Computed values

Compound & Space group & Method & Nearest neighbours (Nb–Nb) [Å] & Nearest neighbours (Hf–Nb) [Å] \\
\hline
HfNb$_3$ & Cmcm, No. 63 & r2SCAN & 2.80 & 2.94 \\